DFT results

Q: What does HSE06 on r²SCAN geometries give for a Zn atom (neighbours O at 1.93, 1.95, 1.97 and 2.01 Å; nearest metal In at 3.11 Å; 2.96 Å from the defect) at interstitial H (charge 0; as H on metal; nearest metals In at 2.1 Å, In at 2.7 Å, In at 2.8 Å, Zn at 3.0 Å and In at 3.4 Å) in amorphous InGaZnO4 of low density (5.53 g/cm³) (remark: a learned potential made the glass; this form is never the stable one in HSE06)?
A: The integrated s spin density within the atom's PAW sphere is -0.002 electrons, the α minus β p-electron population in the atom's PAW sphere is -0.002 electrons and the d spin density integrated over the atom's PAW sphere is 0.002 electrons.

Task: estimate the LAK on r²SCAN geometries result for an O atom (neighbours Ga at 1.85 Å (which has 4 O), Zn at 2.02 Å (4 O), Zn at 2.05 Å (4 O), Zn at 2.15 Å (5 O); 2.3 Å from the defect) at interstitial H (charge 0; as H on metal; nearest metals Zn at 1.8 Å, Zn at 1.9 Å, Ga at 2.5 Å, Ga at 3.2 Å and Zn at 3.5 Å) in a-GaZnO (Ga:Zn = 1:1) (remark: a learned potential made the glass; the structure isn't a minimum in HSE06; this form is never the stable one in HSE06).
Answer: integrated s spin density within the atom's PAW sphere 0.007 electrons and α minus β p-electron population in the atom's PAW sphere 0.162 electrons

Task: estimate the r2SCAN result for an O atom (neighbours Ga at 1.88 Å (which has 5 O), Zn at 1.98 Å (4 O), In at 2.22 Å (4 O), In at 2.49 Å (6 O); 3.49 Å from the defect) at an O vacancy (charge +1; the missing O was bonded to 4 In; nearest metals In at 2.2 Å, In at 2.2 Å, In at 2.3 Å, In at 2.3 Å and Ga at 3.8 Å) in amorphous indium gallium zinc oxide with an atomic ratio of In:Ga:Zn = 3:1:1 (remark: a learned potential made the glass; it may ionize in a larger cell; this form is never the stable one in HSE06).
Answer: integrated s spin density within the atom's PAW sphere 0.004 electrons and α minus β p-electron population in the atom's PAW sphere 0.039 electrons

Task: estimate the HSE06 on r²SCAN geometries result for an O atom (neighbours Ga at 1.85 Å (which has 4 O), Zn at 1.97 Å (5 O), Zn at 1.99 Å (4 O), Zn at 2.19 Å (5 O); 2.39 Å from the defect) at interstitial H (charge 0; as H on metal; nearest metals Zn at 1.8 Å, Zn at 2.4 Å, Ga at 2.7 Å, Ga at 2.8 Å and In at 3.3 Å) in amorphous indium gallium zinc oxide with an atomic ratio of In:Ga:Zn = 1:3:6 (remark: a learned potential made the glass; the structure isn't a minimum in HSE06; this form is never the stable one in HSE06).
Answer: integrated s spin density within the atom's PAW sphere 0.006 electrons and α minus β p-electron population in the atom's PAW sphere 0.089 electrons

Q: What does r2SCAN give for a Ga atom (neighbours O at 1.80, 1.80 and 1.81 Å; nearest metal Zn at 2.99 Å; 1.82 Å from the defect) at an O vacancy (charge +1; the missing O was bonded to 2 In, 1 Ga and 1 Zn; nearest metals In at 1.7 Å, Ga at 1.8 Å, Zn at 2.6 Å, In at 2.6 Å and Ga at 3.7 Å) in amorphous indium gallium zinc oxide with an atomic ratio of In:Ga:Zn = 1:3:2 (remark: a learned potential made the glass; this form is never the stable one in HSE06)?
A: The integrated s spin density within the atom's PAW sphere is 0.012 electrons, the α minus β p-electron population in the atom's PAW sphere is 0.037 electrons and the d spin density integrated over the atom's PAW sphere is 0.015 electrons.

Q: What does HSE06 on r²SCAN geometries give for a Zn atom (neighbours O at 1.92, 1.93, 1.94 and 2.28 Å; nearest metal Ga at 2.72 Å; 2.33 Å from the defect) at an O vacancy (charge +1; the missing O was bonded to 1 Ga and 2 Zn; nearest metals Ga at 1.7 Å, Zn at 2.0 Å, Zn at 2.3 Å, Ga at 3.2 Å and Ga at 3.5 Å) in amorphous Ga-Zn oxide (Ga:Zn = 1:2) (remark: a learned potential made the glass; this form is never the stable one in HSE06)?
A: The integrated s spin density within the atom's PAW sphere is -0.001 electrons, the α minus β p-electron population in the atom's PAW sphere is 0.002 electrons and the d spin density integrated over the atom's PAW sphere is 0.006 electrons.

Q: What does r2SCAN give for an O atom (neighbours Ga at 1.85 Å (which has 3 O), Zn at 2.03 Å (5 O), Zn at 2.07 Å (4 O), Zn at 2.22 Å (5 O); 3.2 Å from the defect) at an O vacancy (charge +1; the missing O was bonded to 1 In, 1 Ga and 2 Zn; nearest metals Ga at 1.9 Å, Zn at 2.2 Å, Zn at 2.2 Å, In at 2.9 Å and Ga at 3.2 Å) in amorphous In-Ga-Zn oxide (In:Ga:Zn = 4:2:3) (remark: a learned potential made the glass; this form is never the stable one in HSE06)?
A: The integrated s spin density within the atom's PAW sphere is 0.004 electrons and the α minus β p-electron population in the atom's PAW sphere is 0.080 electrons.

Task: estimate the HSE06 on r²SCAN geometries result for an O atom (neighbours Ga at 1.84 Å (which has 3 O), Ga at 1.85 Å (4 O), Zn at 1.98 Å (4 O); 3.17 Å from the defect) at an O vacancy (charge +1; the missing O was bonded to 2 Ga and 1 Zn; nearest metals Zn at 1.8 Å, Ga at 1.8 Å, Ga at 2.3 Å, Zn at 3.5 Å and In at 3.6 Å) in amorphous In-Ga-Zn oxide (In:Ga:Zn = 1:4:1) (remark: a learned potential made the glass; this form is never the stable one in HSE06).
Answer: integrated s spin density within the atom's PAW sphere 0.005 electrons and α minus β p-electron population in the atom's PAW sphere 0.073 electrons

Q: What does LAK on r²SCAN geometries give for a Ga atom (neighbours O at 1.82, 1.86 and 1.93 Å; nearest metal Ga at 2.78 Å; 1.76 Å from the defect) with the most spin in its sphere at an O vacancy (charge +1; the missing O was bonded to 2 Ga; nearest metals Ga at 1.8 Å, Ga at 1.9 Å, Ga at 2.6 Å, Ga at 3.6 Å and Ga at 3.6 Å) in amorphous Ga2O3 (remark: a learned potential made the glass; the structure isn't a minimum in HSE06; this form is never the stable one in HSE06)?
A: The integrated s spin density within the atom's PAW sphere is 0.108 electrons, the α minus β p-electron population in the atom's PAW sphere is 0.117 electrons and the d spin density integrated over the atom's PAW sphere is 0.002 electrons.

Q: What does HSE06 on r²SCAN geometries give for an In atom (neighbours O at 2.10, 2.12 and 2.17 Å; nearest metal Zn at 2.98 Å; 1.53 Å from the defect) with the most spin in its sphere at an O vacancy (charge +1; the missing O was bonded to 2 In and 1 Ga; nearest metals In at 1.5 Å, Ga at 2.6 Å, In at 2.7 Å, Zn at 3.2 Å and In at 4.7 Å) in amorphous In-Ga-Zn oxide (In:Ga:Zn = 4:1:1) (remark: a learned potential made the glass; this form is never the stable one in HSE06)?
A: The integrated s spin density within the atom's PAW sphere is 0.227 electrons, the α minus β p-electron population in the atom's PAW sphere is 0.105 electrons and the d spin density integrated over the atom's PAW sphere is -0.002 electrons.

Q: What does r2SCAN give for a Ga atom (neighbours O at 1.82, 1.86 and 1.87 Å; nearest metal Zn at 2.63 Å; 1.84 Å from the defect) with the most spin in its sphere at an O vacancy (charge +1; the missing O was bonded to 2 In, 1 Ga and 1 Zn; nearest metals Ga at 1.8 Å, Zn at 2.0 Å, In at 2.5 Å, In at 3.0 Å and Ga at 3.5 Å) in amorphous indium gallium zinc oxide with an atomic ratio of In:Ga:Zn = 5:1:3 (remark: a learned potential made the glass; this form is never the stable one in HSE06)?
A: The integrated s spin density within the atom's PAW sphere is 0.069 electrons, the α minus β p-electron population in the atom's PAW sphere is 0.109 electrons and the d spin density integrated over the atom's PAW sphere is 0.008 electrons.

Q: What does HSE06 on r²SCAN geometries give for an In atom (neighbours O at 2.06, 2.09, 2.11, 2.13 and 2.17 Å; nearest metal Ga at 2.86 Å; 4.71 Å from the defect) at an O vacancy holding one H (charge 0; as H on metal; the missing O was bonded to 1 In and 3 Zn; nearest metals Zn at 1.9 Å, Zn at 2.2 Å, In at 2.2 Å, Zn at 2.4 Å and Zn at 3.2 Å) in amorphous indium gallium zinc oxide with an atomic ratio of In:Ga:Zn = 2:1:3 (remark: a learned potential made the glass; it may ionize in a larger cell; this form is never the stable one in HSE06)?
A: The integrated s spin density within the atom's PAW sphere is 0.004 electrons, the α minus β p-electron population in the atom's PAW sphere is 0.003 electrons and the d spin density integrated over the atom's PAW sphere is 0.001 electrons.

Task: estimate the HSE06 on r²SCAN geometries result for an In atom (neighbours O at 2.08, 2.11, 2.20, 2.20 and 2.32 Å; nearest metal Zn at 3.14 Å; 2.27 Å from the defect) at an O vacancy (charge +1; the missing O was bonded to 2 In and 2 Zn; nearest metals Zn at 2.2 Å, In at 2.2 Å, In at 2.3 Å, Zn at 2.5 Å and Zn at 3.5 Å) in amorphous In-Ga-Zn oxide (In:Ga:Zn = 2:1:1) (remark: a learned potential made the glass; it may ionize in a larger cell; this form is never the stable one in HSE06).
Answer: integrated s spin density within the atom's PAW sphere 0.033 electrons, α minus β p-electron population in the atom's PAW sphere 0.021 electrons and d spin density integrated over the atom's PAW sphere 0.008 electrons

Q: What does r2SCAN give for an In atom (neighbours O at 2.09, 2.10, 2.13, 2.15 and 2.32 Å; nearest metal Zn at 2.90 Å; 4.39 Å from the defect) at interstitial H (charge 0; as H on metal; nearest metals Zn at 1.7 Å, Zn at 2.2 Å, Zn at 2.6 Å, In at 2.6 Å and Zn at 2.6 Å) in amorphous In-Zn oxide (In:Zn = 1:5) (remark: a learned potential made the glass; this form is never the stable one in HSE06)?
A: The integrated s spin density within the atom's PAW sphere is 0.002 electrons, the α minus β p-electron population in the atom's PAW sphere is 0.003 electrons and the d spin density integrated over the atom's PAW sphere is 0.001 electrons.

Q: What does r2SCAN give for an In atom (neighbours O at 2.08, 2.10, 2.13, 2.18 and 2.23 Å; nearest metal In at 3.12 Å; 4.67 Å from the defect) at an O vacancy (charge +1; the missing O was bonded to 3 In; nearest metals In at 1.5 Å, In at 1.9 Å, In at 3.4 Å, Zn at 3.5 Å and In at 3.5 Å) in a-InZnO (In:Zn = 2:1) (remark: a learned potential made the glass; it may ionize in a larger cell; this form is never the stable one in HSE06)?
A: The integrated s spin density within the atom's PAW sphere is 0.004 electrons, the α minus β p-electron population in the atom's PAW sphere is 0.002 electrons and the d spin density integrated over the atom's PAW sphere is 0.000 electrons.

Q: What does HSE06 on r²SCAN geometries give for an O atom (neighbours Zn at 2.04 Å (which has 5 O), In at 2.10 Å (5 O), In at 2.15 Å (6 O); 3.18 Å from the defect) at an O vacancy (charge +1; the missing O was bonded to 2 In and 1 Zn; nearest metals Zn at 1.7 Å, In at 2.1 Å, In at 2.1 Å, Zn at 2.9 Å and Zn at 3.2 Å) in amorphous In-Zn oxide (In:Zn = 1:2) (remark: a learned potential made the glass; this form is never the stable one in HSE06)?
A: The integrated s spin density within the atom's PAW sphere is 0.004 electrons and the α minus β p-electron population in the atom's PAW sphere is 0.068 electrons.